Compound	System	Method	Remark	Result
amorphous In-Zn-O with In:Zn = 1:1	Zn atom (bonded to 4 O at 1.84 to 2.06 Å), undefected host, quenched structure no. 5	r²SCAN with semicore states	such values missed their lab check; a learned potential made the glass	C_Q(⁶⁷Zn) -28.2 MHz
a-InGaZnO (In:Ga:Zn = 2:1:1)	Zn atom (bonded to 4 O; 3.91 Å from the defect) at an O vacancy (charge 0; the missing O was bonded to 1 In and 2 Ga; nearest metals In at 1.6 Å, Ga at 1.7 Å, Ga at 2.2 Å, Zn at 3.4 Å and Zn at 3.5 Å)	LAK on r²SCAN geometries	such values missed their lab check; a learned potential made the glass	C_Q(⁶⁷Zn) -19.1 MHz
a-InGaZnO (In:Ga:Zn = 2:1:2)	Zn atom (bonded to 4 O; 3.76 Å from the defect) at an O vacancy (charge +2; the missing O was bonded to 2 In and 1 Ga; nearest metals Ga at 2.0 Å, In at 2.4 Å, In at 2.4 Å, Zn at 3.1 Å and Ga at 3.3 Å)	r²SCAN	such values missed their lab check; a learned potential made the glass	C_Q(⁶⁷Zn) 25.5 MHz; EFG asymmetry parameter η 0.26
amorphous Ga-Zn-O with Ga:Zn = 1:5	Zn atom (neighbours O at 1.93, 1.99 and 2.13 Å; H at 1.61 Å; nearest metal Ga at 2.69 Å; 1.61 Å from the defect) at an O vacancy holding one H (charge -1; as H on metal; the missing O was bonded to 1 Ga and 3 Zn; nearest metals Ga at 1.6 Å, Zn at 1.8 Å, Zn at 2.1 Å, Zn at 2.7 Å and Ga at 3.2 Å)	LAK on r²SCAN geometries	such values missed their lab check; a learned potential made the glass; metals trap two of the electrons, and in HSE06 such forms are almost never as stable as charge +1	C_Q(⁶⁷Zn) 21.9 MHz; EFG asymmetry parameter η 0.67
amorphous In-Zn oxide (In:Zn = 1:3)	Zn atom (bonded to 3 O; to 4 O without the defect; 2.82 Å from the defect) at an O vacancy with one H 3.7 Å away (charge -1; as H on metal; the missing O was bonded to 4 Zn; the metals nearest to the vacant site are Zn at 1.3 Å, Zn at 1.7 Å, Zn at 1.7 Å, Zn at 2.8 Å and In at 3.3 Å)	r²SCAN	such values missed their lab check; a learned potential made the glass; it may ionize in a larger cell; metals trap two of the electrons, and in HSE06 such forms are almost never as stable as charge +1; includes a lasting rearrangement of the glass	C_Q(⁶⁷Zn) 52.9 MHz; EFG asymmetry parameter η 0.17
a-InGaZnO (In:Ga:Zn = 1:3:6)	Zn atom (bonded to 4 O at 1.93 to 2.02 Å) (the higher in coupling of 2 such), undefected host, quenched structure no. 5	r²SCAN with semicore states	such values missed their lab check; a learned potential made the glass	C_Q(⁶⁷Zn) 27.4 MHz
low-density a-InGaZnO$_{4}$ model with ρ = 5.24 g·cm⁻³	Zn atom (bonded to 4 O; 2.38 Å from the defect) at interstitial H (charge +1; as a hydroxyl; nearest metals Zn at 2.4 Å, Zn at 2.4 Å, Zn at 2.7 Å, In at 2.8 Å and Ga at 2.9 Å)	LAK on r²SCAN geometries	such values missed their lab check; a learned potential made the glass; includes a lasting rearrangement of the glass	C_Q(⁶⁷Zn) 19.6 MHz
amorphous In-Zn-O with In:Zn = 1:5	Zn atom (bonded to 4 O; 3.63 Å from the defect) at an O vacancy (charge +2; the missing O was bonded to 3 In and 1 Zn; nearest metals In at 2.3 Å, In at 2.4 Å, In at 2.7 Å, Zn at 2.8 Å and Zn at 3.2 Å)	LAK on r²SCAN geometries	such values missed their lab check; a learned potential made the glass; the sign means little, as η is near 1	C_Q(⁶⁷Zn) -10.9 MHz